DFT results

rVV10 gives AsIS (P2$_{1}$/m) a theoretical band gap of 1.18 eV.